Simulation summary

crystal; symmetry; functional; result
monoclinic VFeP; P21/m, monoclinic; r2SCAN meta-GGA; "occupation n_3d per V atom 4.1; occupied V 3d band centre relative to E_F -2.23 eV; occupation n_3d per Fe atom 7.0; occupied Fe 3d band centre relative to E_F -2.24 eV; occupation n_3p per P atom 3.7; occupied P 3p band centre relative to E_F -5.46 eV"
triclinic C14H16N10O8S2; P-1, triclinic; r²SCAN+rVV10; "occupation n_2p per C atom 2.6; occupied C 2p band centre relative to the VBM -5.07 eV; occupation n_1s per H atom 0.6; occupied H 1s band centre relative to the VBM -5.40 eV; occupation n_2p per O atom 4.4; occupied O 2p band centre relative to the VBM -3.92 eV"
rhombohedral SrFeSn(PO4)3; R-3, rhombohedral; r²SCAN+U; "occupation n_3d per Fe atom 5.6; occupied Fe 3d band centre relative to the VBM -5.54 eV; occupation n_5s per Sn atom 0.6; occupied Sn 5s band centre relative to the VBM -8.46 eV; occupation n_5p per Sn atom 0.9; occupied Sn 5p band centre relative to the VBM -5.91 eV"
rhombohedral Mg2ZnWO6; R3, rhombohedral; r2SCAN meta-GGA; "occupation n_3d per Zn atom 9.9; occupied Zn 3d band centre relative to the VBM -4.35 eV; occupation n_5d per W atom 3.0; occupied W 5d band centre relative to the VBM -4.64 eV; occupation n_2p per O atom 5.1; occupied O 2p band centre relative to the VBM -2.58 eV"
monoclinic Rb2TlTeS; P21/m, monoclinic; r²SCAN+rVV10; "occupation n_4p per Rb atom 6.0; occupied Rb 4p band centre relative to E_F -11.70 eV; occupation n_6s per Tl atom 1.6; occupied Tl 6s band centre relative to E_F -5.94 eV; occupation n_6p per Tl atom 1.6; occupation n_5s per Te atom 1.8"
tetragonal TiPt5Zn2; I4/mmm, tetragonal; r2SCAN meta-GGA; "occupation n_3d per Ti atom 2.7; occupied Ti 3d band centre relative to E_F -2.94 eV; occupation n_5d per Pt atom 9.1; occupied Pt 5d band centre relative to E_F -3.54 eV; occupation n_3d per Zn atom 10; occupied Zn 3d band centre relative to E_F -7.35 eV"
cubic SrLaAgIn; F-43m, cubic; r2SCAN meta-GGA; "occupation n_5d per La atom 2.3; occupied La 5d band centre relative to E_F -1.55 eV; occupation n_4f per La atom 0.1; occupied La 4f band centre relative to E_F -0.92 eV; occupation n_4d per Ag atom 9.8; occupied Ag 4d band centre relative to E_F -4.61 eV"
cubic La3Cu4Al4; I-43m, cubic; r2SCAN meta-GGA; "occupation n_3p per Al atom 2.4; occupied Al 3p band centre relative to E_F -2.48 eV"
cubic ScNbZn4; F-43m, cubic; r2SCAN meta-GGA; "occupation n_3d per Sc atom 2.2; occupied Sc 3d band centre relative to E_F -1.49 eV; occupation n_4d per Nb atom 4.8; occupied Nb 4d band centre relative to E_F -1.55 eV; occupation n_3d per Zn atom 9.9; occupied Zn 3d band centre relative to E_F -7.37 eV"
rhombohedral La2YAg2Al7; R-3m, rhombohedral; r2SCAN meta-GGA; "occupation n_4d per Ag atom 9.7; occupied Ag 4d band centre relative to E_F -5.87 eV; occupation n_3p per Al atom 2.2; occupied Al 3p band centre relative to E_F -3.06 eV"
orthorhombic EuPaIr2; Pmmn, orthorhombic; r2SCAN meta-GGA; "occupation n_5d per Eu atom 1.6; occupied Eu 5d band centre relative to E_F -2.52 eV; occupation n_4f per Eu atom 6.8; occupied Eu 4f band centre relative to E_F -0.33 eV; occupation n_6d per Pa atom 3.0; occupied Pa 6d band centre relative to E_F -3.29 eV"
tetragonal ErMn4Al8; I4/mmm, tetragonal; r2SCAN meta-GGA; "occupation n_5d per Er atom 2.4; occupied Er 5d band centre relative to E_F -2.53 eV; occupation n_3d per Mn atom 5.9; occupied Mn 3d band centre relative to E_F -2.38 eV; occupation n_3p per Al atom 2.3; occupied Al 3p band centre relative to E_F -3.66 eV"
monoclinic Ba2LaCrO6; C2/m, monoclinic; r²SCAN+U; "occupation n_3d per Cr atom 3.8; occupied Cr 3d band centre relative to the VBM -3.72 eV; occupation n_2p per O atom 4.9; occupied O 2p band centre relative to the VBM -2.17 eV"
tetragonal Sr2ZnGa4Al3; P-4m2, tetragonal; r2SCAN meta-GGA; "occupation n_3d per Zn atom 10; occupied Zn 3d band centre relative to E_F -7.53 eV; occupation n_4s per Ga atom 1.2; occupied Ga 4s band centre relative to E_F -6.60 eV; occupation n_4p per Ga atom 2.6; occupied Ga 4p band centre relative to E_F -2.86 eV"
tetragonal InGa5Sn; P4/mmm, tetragonal; r2SCAN meta-GGA; "occupation n_5s per In atom 1.1; occupied In 5s band centre relative to E_F -4.96 eV; occupation n_5p per In atom 1.7; occupied In 5p band centre relative to E_F -4.66 eV; occupation n_4s per Ga atom 1.3; occupied Ga 4s band centre relative to E_F -5.33 eV"
trigonal TaCr3Ga2C2; P3m1, trigonal; r2SCAN meta-GGA; "occupation n_4p per Ga atom 2.2; occupied Ga 4p band centre relative to E_F -3.35 eV; occupation n_2p per C atom 3.3; occupied C 2p band centre relative to E_F -4.69 eV"
Tl3La2AcSe6; C2/m; r²SCAN+rVV10; "occupation n_6s per Tl atom 1.9; occupied Tl 6s band centre relative to the VBM -4.46 eV; occupation n_6p per Tl atom 0.9; occupation n_5d per La atom 1.7; occupation n_4f per La atom 0.2; occupied La 4f band centre relative to the VBM -1.48 eV"
Hf8Sb2As; C2/m; r2SCAN meta-GGA; "occupation n_5d per Hf atom 3.1; occupied Hf 5d band centre relative to E_F -1.76 eV; occupation n_5s per Sb atom 1.4; occupied Sb 5s band centre relative to E_F -10.46 eV; occupation n_5p per Sb atom 3.6; occupied Sb 5p band centre relative to E_F -3.79 eV"
monoclinic C13H12O2S2; P21, monoclinic; r²SCAN+rVV10; "occupation n_3p per S atom 3.8; occupied S 3p band centre relative to the VBM -2.85 eV"
orthorhombic Y5PtAu2; Pbam, orthorhombic; r2SCAN meta-GGA; "occupation n_4d per Y atom 2.1; occupied Y 4d band centre relative to E_F -2.02 eV; occupation n_5d per Pt atom 8.9; occupied Pt 5d band centre relative to E_F -3.94 eV; occupation n_5d per Au atom 9.5; occupied Au 5d band centre relative to E_F -5.00 eV"
wadsleyite-type Zn2SiO4; -; r2SCAN meta-GGA; "occupation n_3d per Zn atom 9.9; occupied Zn 3d band centre relative to the VBM -4.72 eV; occupation n_3p per Si atom 0.9; occupied Si 3p band centre relative to the VBM -5.41 eV; occupation n_2p per O atom 5.3; occupied O 2p band centre relative to the VBM -3.68 eV"
Cs2La2US6; C2/m; r²SCAN+rVV10; "occupation n_5p per Cs atom 6.0; occupied Cs 5p band centre relative to the VBM -8.87 eV; occupation n_5d per La atom 1.7; occupation n_4f per La atom 0.2; occupied La 4f band centre relative to the VBM -2.03 eV; occupation n_6d per U atom 2.3"
tetragonal La2Pt4AgGe3; P-4m2, tetragonal; r2SCAN meta-GGA; "occupation n_4d per Ag atom 9.8; occupied Ag 4d band centre relative to E_F -5.05 eV; occupation n_4s per Ge atom 1.4; occupied Ge 4s band centre relative to E_F -9.15 eV; occupation n_4p per Ge atom 2.9; occupied Ge 4p band centre relative to E_F -3.68 eV"
tetragonal CaLa2In; P4/mmm, tetragonal; r2SCAN meta-GGA; "occupation n_5d per La atom 2.4; occupied La 5d band centre relative to E_F -1.02 eV; occupation n_4f per La atom 0.1; occupied La 4f band centre relative to E_F -0.68 eV; occupation n_5s per In atom 1.3; occupied In 5s band centre relative to E_F -5.14 eV"